Formula & System & Method & Remark & Result \\
\hline
gaseous NiCl2(NHMe2) & - & PBE0-D3(BJ) & - & broken-symmetry singlet–triplet energy difference, E(BS singlet) − E(triplet) 38.6 kJ mol⁻¹ \\
gaseous TiEt2 & - & ωB97M-V//PBE0-D3(BJ) & - & broken-symmetry singlet–triplet energy difference, E(BS singlet) − E(triplet) 29.6 kJ mol⁻¹ \\
gaseous MoOBr2 & - & ωB97M-V//PBE0-D3(BJ) & - & energy of the broken-symmetry singlet relative to the triplet 26.4 kJ/mol \\
gaseous NiHI & - & ωB97M(2)//PBE0-D3(BJ) & - & broken-symmetry singlet–triplet energy difference, E(BS singlet) − E(triplet) 14.5 kJ mol⁻¹ \\
gaseous NiHBr & - & ωB97M(2)//PBE0-D3(BJ) & the program warned about an electronic state & broken-symmetry singlet–triplet energy difference, E(BS singlet) − E(triplet) 22.5 kJ mol⁻¹ \\
gaseous Ni(nacnac)2 & nacnac: N,N'-dimethyl-2,4-pentanediiminato & PBE0-D3(BJ) & - & broken-symmetry singlet–triplet energy difference, E(BS singlet) − E(triplet) 35.3 kJ mol⁻¹ \\
gaseous NiO & - & PBE0-D3(BJ) & - & energy of the broken-symmetry singlet relative to the triplet 40.7 kJ/mol \\
gaseous NiCl2(thf) & thf: tetrahydrofuran & ωB97M-V//PBE0-D3(BJ) & - & broken-symmetry singlet–triplet energy difference, E(BS singlet) − E(triplet) 58.9 kJ mol⁻¹ \\
gaseous [V(OiPr)4]2 & - & ωB97M(2)//PBE0-D3(BJ) & a ground state's spin is unsure & broken-symmetry singlet–triplet energy difference, E(BS singlet) − E(triplet) 0.2 kJ mol⁻¹ \\
gaseous [Mo(OEt)5]2 & - & PBE0-D3(BJ) & a ground state's spin is unsure & broken-symmetry singlet–triplet energy difference, E(BS singlet) − E(triplet) -0.8 kJ mol⁻¹ \\
gaseous CoCp(CO)(OH2) & - & PBE0-D3(BJ) & a ground state's spin is unsure & broken-symmetry singlet–triplet energy difference, E(BS singlet) − E(triplet) 36.1 kJ mol⁻¹ \\
gaseous [V(OMe)4]2 & - & ωB97M(2)//PBE0-D3(BJ) & a ground state's spin is unsure & broken-symmetry singlet–triplet energy difference, E(BS singlet) − E(triplet) 0.2 kJ mol⁻¹ \\
gaseous MoCl4(PMe3)2 & - & ωB97M(2)//PBE0-D3(BJ) & - & broken-symmetry singlet–triplet energy difference, E(BS singlet) − E(triplet) 38.6 kJ mol⁻¹ \\
gaseous TiH2 & - & ωB97M-V//PBE0-D3(BJ) & - & broken-symmetry singlet–triplet energy difference, E(BS singlet) − E(triplet) 35.0 kJ mol⁻¹ \\
gaseous Ni(tmeda)Cl2 & tmeda: tetramethylethylenediamine & r2SCAN-D4//PBE0-D3(BJ) & - & energy of the broken-symmetry singlet relative to the triplet 56.1 kJ/mol \\
gaseous NiCl2(AsH3) & - & r2SCAN-D4//PBE0-D3(BJ) & - & broken-symmetry singlet–triplet energy difference, E(BS singlet) − E(triplet) 30.0 kJ mol⁻¹ \\